## rhombohedral LiPd2Al4 (#166)
r2SCAN results
Im ε_inter at ħω = 0.5 eV: 41
Im ε_inter at ħω = 0.75 eV: 19
Im ε_inter at ħω = 1 eV: 7.7
Im ε_inter at ħω = 1.25 eV: 3.8
Im ε_inter at ħω = 1.5 eV: 2.7
Im ε_inter at ħω = 2 eV: 1.8

## Cs2CdNp2Se6 (C2/m)
r2SCAN+rVV10 results
magnitude of the spin contribution to the neptunium magnetic moment in the presence of SOC: 2.83 μB

## rhombohedral lithium osmate (#167)
r2SCAN results
principal component of the electric field gradient at the lithium site: 0.25 ×10²¹ V/m²
asymmetry parameter of the electric field gradient at Li: 0.00
abs(CQ) for Li: 0.239 MHz
highest Li NQR frequency: 0.120 MHz
principal component of the electric field gradient at the oxygen site: 8.55 ×10²¹ V/m²
asymmetry parameter of the electric field gradient at O: 0.24

## cubic CuPd5Se8 (#216)
r2SCAN results
reflectance at a wavelength of 450 nm: 55 %
reflectance at a wavelength of 550 nm: 59 %
reflectance at a wavelength of 633 nm: 58 %
reflectance at a wavelength of 650 nm: 59 %

## monoclinic CaBi2F8 (#12)
r2SCAN shifted to the HSE06 gap + SOC results
E_onset (direct absorption, α = 1/μm): 5.30 eV
theoretical absorption threshold measured from the band-gap energy: 0.07 eV
E_onset (direct absorption, α = 10/μm): 5.58 eV
direct optical absorption coefficient α at λ = 589 nm: 0.00 per μm
η_max of an ideal 0.5 μm thick solar cell (direct transitions only): 0.0 %

## monoclinic Rb3HoY2Te6 (#12)
r2SCAN+rVV10 results
hole effective mass along b: 0.38 mₑ
hole eff. mass (a direction): 0.38 mₑ
mh* (⊥ ab plane): 2.6 mₑ

## cubic TaMnRuSn (#216)
HSE06 results
theoretical lowest direct bandgap: 1.67 eV
theoretical band gap with SOC: 0.65 eV
theoretical lowest direct bandgap including spin-orbit interaction: 1.63 eV

## monoclinic Cs2GeF4 (#11)
r2SCAN results
principal component of the electric field gradient at the germanium site: -19.9 ×10²¹ V/m²
asymmetry parameter of the electric field gradient at Ge: 0.08
abs(CQ) for Ge: 94.1 MHz
highest Ge NQR frequency: 15.7 MHz

## cubic Laves phase EuAl2, 151Eu Mössbauer spectroscopy
r2SCAN results
Eu isomer shift relative to EuF3: -6.4 mm/s
e²qQ for Eu: -2.73 mm/s
principal component of the electric field gradient at the europium site: -2.17 ×10²¹ V/m²
asymmetry parameter of the electric field gradient at Eu: 0.66

## Zr4N3 (C2/m)
r2SCAN results
bandwidth of hyperbolic dispersion: 0.00 eV
interband ε2 averaged over 800–2500 nm: 22

## tetragonal Y2MgRh5B2 (#127)
r2SCAN results
interband ε2 averaged over 800–2500 nm: 27

## orthorhombic Er3O2F5 (#62)
r2SCAN shifted to the HSE06 gap results
refractive index n along [100] at λ = 589 nm: 1.71
b-axis refractive index at 589 nm: 1.69
refractive index n in the crystallographic c direction at λ = 589 nm: 1.69

## SrCaVF6 (P-31c)
HSE06 results
maximum absolute site-projected moment within V spheres: 2.29 μB

## CrPdAl2 (P4/mmm)
r2SCAN results
resistivity × MFP, worst axis: 39.4 ×10⁻¹⁶ Ω m²

## Tl2FeCl3F (Immm)
r2SCAN+U+rVV10 results
net spin moment: 0.0 μ_B/atom

## tetragonal Ca5Cu2In (#140)
r2SCAN results
theoretical band gap Eg: 0.0 eV